Simulation summary

According to DFT (r2SCAN), Be4SeF6 [F-43m] has a volume of 16.0 Å³ per atom. At the BEEF-vdW level, LaYGeI2 [R3m] shows a calculated least direct gap of 0.61 eV.